Formula	Symmetry	Method	Result
LaGe3	R-3m, #166	GGA-PBEsol	min ω_opt(Γ) 42 cm-1; highest Γ-point phonon frequency without LO–TO splitting 210 cm-1; frequency of La vibrating in phase with its periodic images 111 cm-1
orthorhombic Bi2Se3	-	r2SCAN+rVV10	min ω_opt(Γ) 13 cm-1; highest Γ-point phonon frequency including LO–TO splitting 193 cm-1; mean wavenumber of the polar vibrational modes 60 cm-1